Calculated properties

Mg2TeSe in P-4m2 by r2SCAN+rVV10 => average volume per atom 30 Å³/atom
Mn9Bi8 in P-6m2 by DFT-r2SCAN => average volume per atom 24 Å³/atom
Pb3Nb4O13 in R3m by DFT-r2SCAN => average volume per atom 15 Å³/atom
LiZn8Al21Te40 in P-4 by DFT-HSE06 => average volume per atom 31 Å³/atom
La2FeAlO6 in R-3 by r2SCAN+U => average volume per atom 12 Å³/atom
Rh8Zn6Te in P4/mmm by DFT-r2SCAN => average volume per atom 14 Å³/atom
CaNiAl2 in Cmcm by DFT-r2SCAN => average volume per atom 19 Å³/atom
Ti20Ga7Sn8 in Cmcm by DFT-r2SCAN => average volume per atom 18 Å³/atom
MoRuSi in Pnma by DFT-r2SCAN => average volume per atom 14 Å³/atom
NaLiLa6Co4Zn2B4 in P4mm by r2SCAN+rVV10 => average volume per atom 21 Å³/atom
ZrGe7O16 in Immm by DFT-HSE06 => average volume per atom 10 Å³/atom
Na2Ca(O2)2 in I-42d by DFT-r2SCAN => average volume per atom 13 Å³/atom